crystal, space group, theory, computed electronic band gap [eV]
ordered Hf0.5Zr0.5Se2, Pmmn, HSE06@PBE, 1.1